DFT results

Compound	Space group	Theory	Result
Li₄NCl	R3̄m	r2SCAN meta-GGA	average Bader charge of Li 0.86 e; average Bader charge of N -2.49 e; average Bader charge of Cl -0.97 e
C₁₄H₁₂F₂MnO₆	P2₁/c	r²SCAN+rVV10	average Bader charge of Mn 1.63 e; average Bader charge of H 0.27 e; average Bader charge of C 0.31 e; average Bader charge of O -1.29 e; average Bader charge of F -0.70 e